Q: What does RPBE-D3//r2SCAN+rVV10 give for MeNH2 adsorbed on amorphous SiO2 with 4.1 OH per nm² (coverage 0.69 per nm², intact) (remark: the same calculation in r2SCAN+rVV10 missed its lab check; one small patch, and a learned potential made the glass; the surface is metastable, as it has a lower form)?
A: The adsorption energy (negative if bound) is -0.98 eV.

Task: estimate the ωB97M-V//r2SCAN+rVV10 result for Fe(acac)3 on a hydroxylated α-Al2O3(0001) slab with 15.3 nm⁻² bridging OH (coverage 0.73 per nm², intact) (remark: not checked against measurements).
Answer: adsorption energy (negative if bound) -1.39 eV

Task: estimate the ωB97M-V//r2SCAN+rVV10 result for N2O adsorbed on CH3-terminated Si(111), with one CH3 on each top Si atom (coverage 0.87 per nm², intact) (remark: not checked against measurements; at best metastable, as a reacted form is lower in r2SCAN+rVV10).
Answer: adsorption energy (negative if bound) -0.16 eV

Task: estimate the RPA+rSE@PBEsol//r2SCAN+rVV10 result for aniline adsorbed on bare Ge(100), with buckled dimers (p(2×2)) (coverage 0.78 per nm², intact) (remark: this method missed its lab check).
Answer: adsorption energy (negative if bound) -1.27 eV